Calculated properties

Crystal; Symmetry; Case; Functional; Result
MnNi6Zn; P4/mmm; -; GGA-PBEsol; "λep (minority spin) 0.21; electron–phonon transport coupling constant λtr for minority-spin carriers 0.23"
Ga2CrMoO6; C2/c; calculated at 300 K; r2SCAN+U; "single-grain lattice thermal conductivity κl (a axis, 100 nm grain) 8.0 W/m-K; b-axis lattice thermal conductivity of a single 100 nm grain 9.8 W/m-K; c-axis lattice thermal conductivity of a single 100 nm grain 14 W/m-K"
La3AsO3; C2/m; -; r²SCAN; isochoric specific heat capacity (298 K) 0.290 J/g·K
SrMg2Bi2; P-3m1; -; HSE06 + SOC; "equilibrium electron-hole pair density of the undoped crystal at 300 K 8.8e+13 cm^-3; equilibrium electron-hole pair density of the undoped crystal at 600 K 7.4e+16 cm^-3; equilibrium electron-hole pair density of the undoped crystal at 900 K 1.2e+18 cm^-3"